At the LDA (VWN) level, LiBi (space group P4/mmm) shows a calculated band gap E_g of 0.00 eV. When it is measured, the band gap is 0 eV (α, L1_0, a metal, no gap).
According to r2SCAN, MgHgSeTe (space group P3m1) has a calculated band gap E_g of 0.72 eV.
According to WC, 2H-SiC (space group P63mc) has a calculated band gap E_g of 2.19 eV. Experiment gives SiC (P63mc) a band gap of 3.2 eV (2H).
At the HSE06 level, LaAgOS (space group P4/nmm) shows a calculated band gap E_g of 2.17 eV.
At the HSE06 level, HgCd5Se2Te4 (space group P3m1) (cell parameters taken from HgZn5Se2Te4) shows a calculated band gap E_g of 0.80 eV.
At the HSE06@PBE level, MgZnTe2 (space group P3m1) ((0001) biaxial strain, ε = -1.2%) shows a calculated band gap E_g of 2.33 eV.
At the LDA level, Na2Ti2Sb2O (space group I4/mmm) shows a calculated band gap E_g of 0.00 eV.
According to HSE06@PBE, MgCdTe2 (space group R3m) has a calculated band gap E_g of 2.10 eV.